First-principles data

r2SCAN ΔSCF predicts that the vacancy–vacancy complex (Vac(Cd)–Vac(Cd)) in cadmium telluride (CdTe) (charge -2, atom: Cd with 3 Te at 2.76 to 2.79 Å, 5.1 Å from the defect) (remark: such values missed their lab check, which had only other elements) has a Cd 3d binding energy shift with respect to the pristine bulk of 0.17 eV, an initial-state Cd 3d binding-energy shift with respect to the pristine crystal of 0.11 eV and a final-state contribution to the Cd 3d core-level shift relative to the perfect crystal of 0.06 eV.